ordered In0.25Al0.75As0.25Sb0.75 (space group Pm, monoclinic) was studied in LDA (remark: doubtful: it includes the strain energy of another functional's geometry), where its enthalpy of formation equals -0.16 eV/atom.
Zn4Si (space group I4/m) was studied in LDA, where its DOS near E_F (about ±0.2 eV) equals 0.284 states/eV per atom.